1. Na2GeS3 (Cmc21, No. 36): rSCAN formation energy per atom -0.99 eV atom⁻¹
2. GeSb2Te4, sheet: PBE0@PBE (remark: doubtful) ionisation energy 5.55 eV